First-principles data

At the r2SCAN molecular dynamics level, the recoil ejection of H from the surface of HF-modified H-Si(111) (originally one H on each top Si, 1.7 HF/nm² added) (kick along the outward normal to the H atom, which has 1 H-Si bond to the surface and is outermost, 1.15 nm² cell at 0 K) (remark: this method missed its lab check on differences between elements' cohesive energies; from the kinematics of one elastic head-on hit from behind, so not a sputtering threshold) shows a minimum He ion energy to give the threshold recoil of 6.78 eV, a minimum Ne ion energy to give the threshold recoil of 24.0 eV, a minimum Ar ion energy to give the threshold recoil of 45.4 eV, a minimum Kr ion energy to give the threshold recoil of 92.8 eV, a minimum Xe ion energy to give the threshold recoil of 144 eV and a minimum electron energy to give the threshold recoil of 2.00 keV. According to binary-encounter-Bethe (BEB) theory on G0W0 levels//ωB97X-D3(BJ), gaseous Si(CF3)4 (name: tetrakis(trifluoromethyl)silane) (remark: not checked against measurements) has a total electron-impact ionization cross section at 15 eV of 0.193 Å², a total electron-impact ionization cross section at 20 eV of 2.15 Å², a total electron-impact ionization cross section at 30 eV of 8.48 Å², a total electron-impact ionization cross section at 50 eV of 16.1 Å², a total electron-impact ionization cross section at 70 eV of 19.6 Å² and a total electron-impact ionization cross section at 100 eV of 21.3 Å².